First-principles data

formula  symmetry  theory  remark  mixing enthalpy (reference states: Ru and Rh, both in space group Fm-3m) [meV per atom]
tetragonal Rh1 Ru1  #123  PBEsol+D3(BJ)-ATM  doubtful  -6.693